Simulation summary

ωB97M-V/SMD//B3LYP-D4 gives the second transition state in the aqueous cleavage of the Ge-Ge bond of Ge(GeH3)3-GeH3 (a cluster model of germanium) by OH⁻ with N(CH3)4⁺ (3 further explicit waters, etchant at 1 mol/L, its parts already together, direct path with no adduct; at this point: H transfer) an intrinsic atomic orbital charge on the central Ge of 0.45 e and an intrinsic atomic orbital charge on the leaving Ge of -0.05 e.